DFT results

* PtIrW2 (space group No. 25): WC density of states within about 0.2 eV of the Fermi level 0.483 states/eV per atom, mean Fermi velocity 5.491 10⁵ m/s
* LaPt3 (space group Pm-3m): HSE06 density of states within about 0.2 eV of the Fermi level 0.490 states/eV per atom
* TiNb5 (space group Cmmm): r²SCAN volume 17.8 Å³/atom
* Al2CuBa (space group No. 166), fixed BaPtAl2 cell: PBEsol resistivity from phonons at 300 K (in the basal plane) 28.53 μΩ cm, resistivity from phonons at 300 K (along c) 78.62 μΩ cm, electron-phonon coupling constant λ 0.716, electrons' mean free path at 300 K 4.884 nm